Simulation summary

When Hg3S2F2 (I213) is calculated with G₀W₀@HSE06, the lowest direct QP gap from one-shot GW starting from HSE06 is 4.00 eV and the smallest vertical gap relative to the band gap E_g, both from HSE06-based G₀W₀ is 0.09 eV.

We ran G₀W₀@HSE06 on Mg2Ga2Te5 (P-3m1, #164) (start: HSE06) and found that its lowest direct QP gap from one-shot GW starting from HSE06 is 1.10 eV and its smallest vertical gap relative to the band gap E_g, both from HSE06-based G₀W₀ is 0.00 eV.

We ran G₀W₀@HSE06 on Sr2Sc2O5 (Ima2, #46) and found that its lowest direct QP gap from one-shot GW starting from HSE06 is 5.73 eV and its smallest vertical gap relative to the band gap E_g, both from HSE06-based G₀W₀ is 0.00 eV.

When Sr4Bi2O (I4mm, #107) is calculated with G₀W₀@HSE06, the lowest direct QP gap from one-shot GW starting from HSE06 is 2.09 eV and the smallest vertical gap relative to the band gap E_g, both from HSE06-based G₀W₀ is 0.12 eV.

When LiPrS2 (R-3m) is calculated with G₀W₀@HSE06 (remark: 4f levels left out), the lowest direct QP gap from one-shot GW starting from HSE06 is 4.32 eV and the smallest vertical gap relative to the band gap E_g, both from HSE06-based G₀W₀ is 0.86 eV.

We ran G₀W₀@HSE06 on Ca3AlN3 (P21/c) and found that its lowest direct QP gap from one-shot GW starting from HSE06 is 4.29 eV and its smallest vertical gap relative to the band gap E_g, both from HSE06-based G₀W₀ is 0.13 eV.

We ran G₀W₀@HSE06 on Ba2Ta2O7 (Cmcm, #63) and found that its lowest direct QP gap from one-shot GW starting from HSE06 is 5.30 eV and its smallest vertical gap relative to the band gap E_g, both from HSE06-based G₀W₀ is 0.00 eV.

When AgZn2AlS4 (I-42m, #121) is calculated with G₀W₀@HSE06, the lowest direct QP gap from one-shot GW starting from HSE06 is 3.66 eV and the smallest vertical gap relative to the band gap E_g, both from HSE06-based G₀W₀ is 0.00 eV.